We ran r2SCAN on Ba3Pt2Ag2Zn4 (space group #164) and found that its absorption of a small sphere in water (400 to 700 nm) is 24 μm²/μm³ and its absorption of a small sphere in water (700 to 1350 nm) is 7.1 μm²/μm³.

We ran r2SCAN on LiAg2NpS4 (space group #10) and found that its mean Bader charge (Li) is 0.90 e, its mean Bader charge (Ag) is 0.53 e, its mean Bader charge (Np) is 2.00 e and its mean Bader charge (S) is -0.99 e.